Computed values

When N_O–Sc_Hf in ordered Hf0.5Zr0.5O2 in Pc (polar orthorhombic phase, Hf and Zr in alternate (001) planes, charge +1, spin 1/2, on the O site with 2 Hf and 1 Zr at a mean 2.11 Å, about C1 symmetry, nucleus: Zr with 7 O at 2.04 to 2.44 Å, 3.25 Å from the atom with the most spin) is calculated with DFT-HSE06 (remark: the isotropic part is numerically unsure by about 3 MHz; the isotropic part lacks core polarization), the smallest-magnitude principal value of the ⁹¹Zr hyperfine tensor is -11.1 MHz, the ⁹¹Zr hyperfine interaction tensor eigenvalue of second-largest magnitude is -11.3 MHz and the zirconium-91 principal hyperfine coupling (largest in magnitude) is -17.4 MHz.
We ran HSE06 band edges on the r2SCAN+rVV10 line-up on a short-circuited VN(111)/ZnO(0001)/VN(111) capacitor with a wurtzite film and N-terminated electrodes (tFE = 8 cation layers, VN (rock salt) strained to the FE, abrupt interfaces, single domain) (remark: this method missed its lab check; an electrode reconstructed; a band edge is near the Fermi level in r2SCAN+rVV10, so carriers may spill into the film) and found that its Φn (P pointing away from the interface) is 1.54 eV, its electron Schottky barrier height with polarization pointing toward the interface is 0.80 eV, its p-type SBH (polarization away from the interface) is 1.02 eV and its p-type SBH (polarization into the interface) is 1.76 eV.
We ran rev-vdW-DF2 on the reaction RhCl3* + H* → RhCl2* + HCl* on Si-terminated MnP-type RhSi(011) (axes b < a < c) precovered with 15.2 H per nm² (1.58 nm² cell) (remark: this method missed its lab check on clean surfaces' barriers; an adsorbed state may be short-lived; the barrier may be too low, as DFT didn't follow the whole path; a lower path may have been missed) and found that its ΔE‡ from the separately adsorbed reactants is 1.22 eV.
When the V_Si–He complex in ruthenium monosilicide in Pm-3m (8 Ru and 6 Si around the helium atom) is calculated with DFT-r2SCAN, the minimum He-Ru distance is 2.60 Å, the minimum He-Si distance is 2.84 Å and the d(He–V_Si) with the vacancy at the nearest ideal Si site is 0.00 Å.
When OH⁻-induced cleavage of the Si-C bond of SiF3-C2H5 in water (cluster model of an as-deposited or plasma-treated low-k film) (3 additional explicit water molecules, 1 M etchant, associative pathway, not the lowest path found) is calculated with DLPNO-CCSD(T)/CBS//B3LYP-D4 plus ωB97M-V/SMD solvation (remark: this method missed its lab check), the Gibbs free energy barrier at 25 °C (largest rise from the reactants or any preceding minimum) is 154.6 kJ/mol.
When an O atom (bonded to 2 Ga and 1 Zn; 2.67 Å from the defect) at an O vacancy (charge 0; the missing O was bonded to 2 Ga and 1 Zn; nearest metals Ga at 1.6 Å, Ga at 1.6 Å, Zn at 2.3 Å, Ga at 2.9 Å and Ga at 3.2 Å) in amorphous Ga-Zn oxide (Ga:Zn = 5:1) is calculated with HSE06 on r2SCAN geometries (remark: such values missed their lab check; a learned potential made the glass), the ¹⁷O quadrupolar coupling constant C_Q is 5.89 MHz.
We ran HISS on a V_O filled by one H in amorphous In-Si-O, In:Si = 14:1 (averaged across sites) (remark: a learned potential made the glass; not checked against measurements; only 6 of 12 sites gave a value) and found that its reaction energy of H2 gas with the vacancy to fill it, per H atom, charge 0 empty and +1 filled, Fermi level at the conduction band edge (CBM), negative if favorable is -0.41 eV.
We ran r2SCAN+rVV10 on a shorted MIM capacitor with a monoclinic (P21/c) HfO2(001) dielectric and Rh(110) electrodes (film of 8 cation layers held to the polar phase's cell, 2-fold axis a along the polar phase's long axis, face-centred cubic Rh in-plane strained to the film, abrupt, single domain) (remark: not checked against measurements) and found that its magnitude of the out-of-plane electric field in the film is 0.0 MV/cm.
When an In vacancy in the interface region of Al2O3 on In-terminated InP(001) (6.5 Å deep in InP, measured from interface 1 (upper cation-terminated (001) face of InP against Al2O3), 4 P neighbours) is calculated with HISS (remark: one site in one model; the defect moves or rebonds away from this site; not converged with the cell's size; the same calculation in HSE06 missed its lab check), the (+1/-3) charge transition level above the VBM of InP is 1.33 eV.
When an O atom (bonded to 3 In and 1 Zn; 3.85 Å from the defect) at interstitial H (charge +1; as a hydroxyl; nearest metals In at 2.7 Å, In at 2.8 Å, Zn at 2.8 Å, In at 2.9 Å and In at 3.1 Å) in a-InZnO (In:Zn = 2:1) is calculated with LAK on r2SCAN geometries (remark: such values missed their lab check; a learned potential made the glass), the ¹⁷O quadrupolar coupling constant C_Q is 1.11 MHz.
We ran HSE06//r2SCAN+rVV10 on the reaction OH(surface) + HBr(g) → Br(surface) + H2O(g) on β-Si3N4(0001) with 6.0 OH and 6.0 NH per nm², after replacing 0.7 OH per nm² by Br (simulation cell with a 1.50 nm² cross-section parallel to the surface) (remark: not checked against measurements; the starting surface has a lower form) and found that its mean energy of reaction for building up this coverage from zero is 0.41 eV.
When Cu randomly substituted for Ni in nickel monoaluminide in Pm-3m (24% of Ni sites, equivalent to 11.8 per 100 total lattice sites) is calculated with DFT-PBEsol, the d_min(Cu–Cu) is 2.81 Å, the smallest separation between any copper atom and its nearest nickel neighbour is 2.82 Å, the smallest separation between any copper atom and its nearest aluminum neighbour is 2.48 Å, the d_min(Ni–Ni) is 2.83 Å, the smallest separation between any nickel atom and its nearest aluminum neighbour is 2.44 Å and the d_min(Al–Al) is 2.77 Å.
We ran DD-PBE0 on HSE06 geometries on C_O–Nb_Zr in monoclinic zirconium(IV) oxide (charge 0, spin 1/2, on the O site with 4 Zr at a mean 2.21 Å, about C1 symmetry, nucleus: Zr with 6 O at 2.04 to 2.32 Å and 1 C at 2.27 Å, 2.27 Å from the atom with the most spin) (remark: not checked against measurements; this charge is never the stable one) and found that its quadrupolar coupling constant of ⁹¹Zr is -26.7 MHz.
When Si_C–O_i in 4H-carborundum (quasi-cubic C site, spin moment 1 μB in charge state +1 and 0 μB in charge state 0) is calculated with DD-r2SCAN (remark: one charge is never the lowest (negative U); such barriers missed their lab check, and real ones can be far lower), the classical thermal barrier for electron capture from the 1D configuration-coordinate model, starting charge state +1 is 0.73 eV, the Marcus barrier height for electron trapping at the defect with charge +1 is 0.65 eV and the Marcus barrier for valence-band hole capture by the 0 charge state is 0.06 eV.
When C_i near the Al2O3/4H-SiC(0001) interface (1.7 Å into amorphous Al2O3 from interface 2 (C face, (000-1), of 4H-SiC), bonded to 1 Al + 2 O at charge 0 and to 2 Al + 1 O at charge -4) is calculated with DFT-HSE06 (remark: one site in one model; involves a charge that breaks a bond of the interface's own; the defect moves or rebonds away from this site), the net spin moment of the cell at charge -4 is 0.00 μ_B, the nearest-neighbour distance of the C atom (C–O), q = -4 is 1.288 Å and the atomic charge of C in the intrinsic atomic orbital basis, charge state -4 is -0.16 e.
We ran DFT-HSE06 on Zn_Al point defect close to the interface of amorphous Al2O3 on amorphous InGaZnO4 (a-InGaZnO4 side, 0.0 Å from interface 1, site with 5 O nearest neighbors) (remark: one site in one model; a metastable level; this method missed its lab check) and found that its defect level (0/-1) above EV of a-InGaZnO4 is 1.19 eV, its energy from the 0/-1 transition level up to the amorphous InGaZnO4 CBM is 1.44 eV, its defect level (0/-1) above EV of a-Al2O3 is 0.80 eV and its energy from the 0/-1 transition level up to the amorphous Al2O3 CBM is 4.64 eV.